HfGe2O6 (space group C2/c)
functional: r²SCAN
net magnetic moment μ: 0.0 μB per atom

Be13C5N2 (space group P4/mmm)
functional: r²SCAN
net magnetic moment μ: 0.0 μB per atom